First-principles data

| crystal | symmetry | theory | tuned share of exact exchange at short range [%] | spread of the Wannier function that it's tuned on [Å²] |
|---|---|---|---|---|
| Cs4IBr3 | P4/mmm, no. 123 | an optimally tuned hybrid (PBE-based) | 48.4 | 2.96 |
| Li4TeCl2 | Fddd, no. 70 | an optimally tuned hybrid (PBE-based) | 47.2 | 5.21 |